First-principles data

* Heusler SnNi2Sc [Fm-3m], r2SCAN-relaxed structure: r²SCAN + Boltzmann transport with a constant mean free path (remark: not checked against measurements) orbital MR (B ⊥ I, Bλ = 100 T nm, three-axis average) 1.4 %, orbital MR (B ⊥ I, Bλ = 1000 T nm, three-axis average) 34 %, three-axis-averaged longitudinal orbital magnetoresistance at Bλ = 100 T·nm 0.79 %, three-axis-averaged longitudinal orbital magnetoresistance at Bλ = 1000 T·nm 15 %
* Sn2Na5 [R-3m], r2SCAN-relaxed structure: PBEsol + Boltzmann transport with a constant mean free path (remark: not checked against measurements) orbital MR (B ⊥ I, Bλ = 100 T nm, three-axis average) 0.57 %, orbital MR (B ⊥ I, Bλ = 1000 T nm, three-axis average) 25 %, three-axis-averaged longitudinal orbital magnetoresistance at Bλ = 100 T·nm 0.29 %, three-axis-averaged longitudinal orbital magnetoresistance at Bλ = 1000 T·nm 15 %
* NaCl-type yttrium monoselenide, r2SCAN-relaxed structure: r²SCAN + SOC + Boltzmann transport with a constant mean free path (remark: not checked against measurements; the lattice has imaginary phonons at 295 K in one or more functionals) orbital MR (B ⊥ I, Bλ = 100 T nm, three-axis average) 0.65 %, orbital MR (B ⊥ I, Bλ = 1000 T nm, three-axis average) 12 %, three-axis-averaged longitudinal orbital magnetoresistance at Bλ = 100 T·nm 0.28 %, three-axis-averaged longitudinal orbital magnetoresistance at Bλ = 1000 T·nm 2.5 %
* tetragonal palladium oxide [P4_2/mmc], r2SCAN-relaxed structure: LAK + Boltzmann transport with a constant mean free path (remark: not checked against measurements; it has a gap, or nearly one, in some functional, so may be no metal) orbital MR (B ⊥ I, Bλ = 100 T nm, three-axis average) 4.7 %, orbital MR (B ⊥ I, Bλ = 1000 T nm, three-axis average) 130 %, three-axis-averaged longitudinal orbital magnetoresistance at Bλ = 100 T·nm 1.8 %, three-axis-averaged longitudinal orbital magnetoresistance at Bλ = 1000 T·nm 22 %